First-principles data

At the r2SCAN+rVV10 level, ScRb3Sb2 (space group #72) shows a distance between the nearest scandium and antimony atoms of 2.89 Å and a distance between the nearest rubidium and antimony atoms of 3.63 Å.
According to DFT (r2SCAN), AgZn2In2 (space group P4/mbm) has a dNN(Zn–Zn) of 2.56 Å, a distance between the nearest silver and zinc atoms of 2.69 Å and a distance between the nearest zinc and indium atoms of 2.82 Å.